## gas-phase reaction Mo(N(CH3)2)4 + Si(NH2)4 → Mo(NHSi(NH2)3)(N(CH3)2)3 + HN(CH3)2, second reactant: a molecular model of an amino group; surface modeled: silicon nitride
ωB97X-D3(BJ) results
remark: the new group bends back onto the metal, which a surface may not allow; a ground state's spin is unsure
S(products) − S(reactants) at 298 K and 1 bar: 4.2 J/(mol K)
zero-point energy correction to the reaction enthalpy: 5.4 kJ mol⁻¹

## gas-phase abstraction reaction of GeCl₄ with GeH₃ to give GeCl₃ and GeH₃Cl
ωB97X-D3(BJ) results
S(products) − S(reactants) at 298 K and 1 bar: 21.5 J/(mol K)
zero-point energy correction to the reaction enthalpy: 6.6 kJ mol⁻¹

## the gas-phase silylation VOCl3 + SiHCl3 → VO(SiCl3)Cl2 + HCl
ωB97X-D3(BJ) results
remark: a species has a lower, rearranged form
S(products) − S(reactants) at 298 K and 1 bar: -8.3 J/(mol K)
zero-point energy correction to the reaction enthalpy: -7.5 kJ mol⁻¹

## gas-phase reaction HfCpCl3 + SiCl(OSiH3)3 → HfCl4 + Si(OSiH3)3(cyclo[CHCHCHCHCH]), second reactant: a molecular model of a chloride; surface modeled: silica
ωB97X-D3(BJ) results
S(products) − S(reactants) at 298 K and 1 bar: -25.3 J/(mol K)

## bimolecular gas-phase exchange HfF₄ + Ga(CH₃)₃ → Hf(CH₃)F₃ + Ga(CH₃)₂F
ωB97X-D3(BJ) results
S(products) − S(reactants) at 298 K and 1 bar: 23.0 J/(mol K)
zero-point energy correction to the reaction enthalpy: -1.6 kJ mol⁻¹

## bimolecular gas-phase exchange SiF₄ + SiH(CH₃)₃ → SiHF₃ + SiF(CH₃)₃
ωB97X-D3(BJ) results
S(products) − S(reactants) at 298 K and 1 bar: 15.3 J/(mol K)
zero-point energy correction to the reaction enthalpy: -0.4 kJ mol⁻¹

## gas-phase protolysis Co(EtCp)2 + N2H4 → Co(NH2NH)(EtCp) + EtCpH, EtCpH: 1-ethylcyclopentadiene
ωB97X-D3(BJ) results
S(products) − S(reactants) at 298 K and 1 bar: 32.9 J/(mol K)
zero-point energy correction to the reaction enthalpy: -1.1 kJ mol⁻¹

## homogeneous gas-phase protolytic reaction between HfF₄ and H₂O₂ producing Hf(OOH)F₃ and HF
ωB97X-D3(BJ) results
S(products) − S(reactants) at 298 K and 1 bar: -3.5 J/(mol K)
zero-point energy correction to the reaction enthalpy: -5.2 kJ mol⁻¹

## homogeneous gas-phase protolytic reaction between Sn(CH₃)₄ and HCOOH producing Sn(HCOO)(CH₃)₃ and CH₄
ωB97X-D3(BJ) results
S(products) − S(reactants) at 298 K and 1 bar: -13.6 J/(mol K)
zero-point energy correction to the reaction enthalpy: -2.3 kJ mol⁻¹

## gas-phase protolysis Ir(Me-amd)(CO)₂ + CH₃OH → Ir(CH₃O)(CO)₂ + HMe-amd, HMe-amd: N,N'-dimethylacetamidine, Me-amd: N,N'-dimethylacetamidinate
ωB97X-D3(BJ) results
S(products) − S(reactants) at 298 K and 1 bar: 25.3 J/(mol K)
zero-point energy correction to the reaction enthalpy: 2.1 kJ mol⁻¹

## the gas-phase ligand exchange MoHF5 + SiH4 → MoH2F4 + SiH3F
ωB97X-D3(BJ) results
remark: a species has a lower, rearranged form
S(products) − S(reactants) at 298 K and 1 bar: 17.8 J/(mol K)
zero-point energy correction to the reaction enthalpy: 1.1 kJ mol⁻¹

## the gas-phase abstraction Pt(acac)2 + O → Pt(CH3C(O)CHC(CH2)O)(acac) + OH, acac: acetylacetonate
ωB97X-D3(BJ) results
S(products) − S(reactants) at 298 K and 1 bar: 30.9 J/(mol K)
zero-point energy correction to the reaction enthalpy: -13.0 kJ mol⁻¹

## bimolecular gas-phase exchange ZrF₄ + GeH₄ → ZrHF₃ + GeH₃F
ωB97X-D3(BJ) results
S(products) − S(reactants) at 298 K and 1 bar: 25.0 J/(mol K)
zero-point energy correction to the reaction enthalpy: -0.9 kJ mol⁻¹

## protolysis of Al(CH₃CH(CH₃)O)(CH₃)₂ by CH₃OH in the gas phase, giving Al(CH₃O)(CH₃)₂ and CH₃CH(CH₃)OH
ωB97X-D3(BJ) results
S(products) − S(reactants) at 298 K and 1 bar: 4.4 J/(mol K)
zero-point energy correction to the reaction enthalpy: 0.9 kJ mol⁻¹

## homogeneous gas-phase step Sb(N(CH₃)₂)3 + Cl ⟶ HCl + Sb(CH₃NCH₂)(N(CH₃)₂)2
ωB97X-D3(BJ) results
S(products) − S(reactants) at 298 K and 1 bar: 36.6 J/(mol K)
zero-point energy correction to the reaction enthalpy: -18.8 kJ mol⁻¹

## SiH₂I₂(g) + Si(CH₃)₃(N(CH₃)₂)(g) → SiHI₂N(CH₃)₂(g) + SiH(CH₃)₃(g)
ωB97X-D3(BJ) results
S(products) − S(reactants) at 298 K and 1 bar: -1.2 J/(mol K)
zero-point energy correction to the reaction enthalpy: 1.7 kJ mol⁻¹

## the gas-phase protolysis SiHCl3 + CH3CH(CH3)OH → SiHCl2OCH(CH3)2 + HCl
ωB97X-D3(BJ) results
S(products) − S(reactants) at 298 K and 1 bar: -28.9 J/(mol K)

## gas-phase reaction MoCp2 + Si(OOH)(OSiH3)3 → MoH(OOSi(OSiH3)3)Cp2, second reactant: a molecular model of a hydroperoxide; surface modeled: silica
ωB97X-D3(BJ) results
S(products) − S(reactants) at 298 K and 1 bar: -237.1 J/(mol K)
zero-point energy correction to the reaction enthalpy: 7.9 kJ mol⁻¹

## the gas-phase protolysis Ta(CH3)Cl2F2 + HF → TaCl2F3 + CH4
ωB97X-D3(BJ) results
S(products) − S(reactants) at 298 K and 1 bar: -18.6 J/(mol K)
zero-point energy correction to the reaction enthalpy: 6.5 kJ mol⁻¹

## the gas-phase reaction SiCl(CH3)3 + Si(OSiH3)3 → Si(CH3)3 + SiCl(OSiH3)3, second reactant: a molecular model of an E′ centre, which is a threefold Si with an unpaired electron; surface modeled: silica
ωB97X-D3(BJ) results
S(products) − S(reactants) at 298 K and 1 bar: -7.3 J/(mol K)

## the gas-phase oxidative addition CuCp + SiH4 → CuH(SiH3)Cp
ωB97X-D3(BJ) results
remark: a species has a lower, rearranged form; a species is a high-lying triplet, not what would really form
S(products) − S(reactants) at 298 K and 1 bar: -83.2 J/(mol K)
zero-point energy correction to the reaction enthalpy: -7.6 kJ mol⁻¹

## the gas-phase ligand exchange MoH2Cp2 + Al(N(CH3)2)3 → MoH(N(CH3)2)Cp2 + AlH(N(CH3)2)2
ωB97X-D3(BJ) results
S(products) − S(reactants) at 298 K and 1 bar: 15.4 J/(mol K)
zero-point energy correction to the reaction enthalpy: -3.6 kJ mol⁻¹

## gas-phase oxidative addition IrCp(CO) + HBr → IrHCpBr(CO)
ωB97X-D3(BJ) results
S(products) − S(reactants) at 298 K and 1 bar: -160.3 J/(mol K)
zero-point energy correction to the reaction enthalpy: 13.1 kJ mol⁻¹

## the gas-phase protolysis Ga(CH3)3 + CH3CH(CH3)OH → Ga(CH3CH(CH3)O)(CH3)2 + CH4
ωB97X-D3(BJ) results
S(products) − S(reactants) at 298 K and 1 bar: -32.8 J/(mol K)
zero-point energy correction to the reaction enthalpy: -0.1 kJ mol⁻¹

## gas-phase abstraction reaction of AlF₃ with GeH₃ to give AlF₂ and GeH₃F
ωB97X-D3(BJ) results
S(products) − S(reactants) at 298 K and 1 bar: 10.1 J/(mol K)
zero-point energy correction to the reaction enthalpy: 5.0 kJ mol⁻¹

## gas-phase protolysis MoHCp2(OH) + H2O → MoCp2(OH)2 + H2
ωB97X-D3(BJ) results
S(products) − S(reactants) at 298 K and 1 bar: -30.0 J/(mol K)
zero-point energy correction to the reaction enthalpy: -11.7 kJ mol⁻¹

## gas-phase abstraction reaction of HfF₄ with SiCl₃ to give HfF₃ and SiCl₃F
ωB97X-D3(BJ) results
S(products) − S(reactants) at 298 K and 1 bar: 3.5 J/(mol K)
zero-point energy correction to the reaction enthalpy: 2.3 kJ mol⁻¹

## homogeneous gas-phase protolytic reaction between SiBr₂Cl₂ and HCl producing SiBrCl₃ and HBr
ωB97X-D3(BJ) results
S(products) − S(reactants) at 298 K and 1 bar: -2.5 J/(mol K)
zero-point energy correction to the reaction enthalpy: -0.4 kJ mol⁻¹

## gas-phase ligand exchange W((CH3)3CN)2(N(CH3)2)2 + Si2H6 → WH((CH3)3CN)2(N(CH3)2) + CH3N(CH3)SiH2SiH3
ωB97X-D3(BJ) results
S(products) − S(reactants) at 298 K and 1 bar: 27.2 J/(mol K)
zero-point energy correction to the reaction enthalpy: 3.5 kJ mol⁻¹

## the gas-phase protolysis MoO2I2 + CH3CH(CH3)OH → MoO2(CH3CH(CH3)O)I + HI
ωB97X-D3(BJ) results
S(products) − S(reactants) at 298 K and 1 bar: -26.8 J/(mol K)
zero-point energy correction to the reaction enthalpy: -12.4 kJ mol⁻¹

## gas-phase reaction LaCp2(iBu) → LaCp2 + iBu
PBE0-D3(BJ) results
remark: not checked against measurements
reaction entropy at a temperature of 298 K and a pressure of 1 bar: 198 J/(mol K)

## gas-phase reaction WCl5 + Si(NH2)(OSiH3)3 → W(NHSi(OSiH3)3)Cl4 + HCl, second reactant: a molecular model of an amino group on oxide; surface modeled: silicon oxynitride
ωB97X-D3(BJ) results
S(products) − S(reactants) at 298 K and 1 bar: -58.3 J/(mol K)
zero-point energy correction to the reaction enthalpy: -7.0 kJ mol⁻¹